[r²SCAN+rVV10] acetylacetone (enol) adsorbed on hydroxylated α-Al2O3(1-102), with 4.1 terminal OH and 4.1 bridging OH per nm², not dissociated, surface concentration 0.82E14 cm-2 (remark: at best metastable, as a reacted form is lower in r2SCAN+rVV10): shortest bond length between an O atom of the adsorbate and an Al atom of the surface = 1.86 Å, shortest O-H···O hydrogen bond length, from the adsorbate's H to the acceptor = 1.59 Å
[rev-vdW-DF2] CF3C(O)CHC(CF)O adsorbed on η2-CuAl(001) terminated by Al and Cu (axes b < c < a): closest O(ads)–Al(surf) contact = 1.76 Å, closest C(ads)–Al(surf) contact = 2.10 Å, d(O–C) in the adsorbate = 1.32 Å, length of the longest C-C bond within the adsorbed species = 1.53 Å, r_max(C–F), adsorbate-internal bonds = 1.41 Å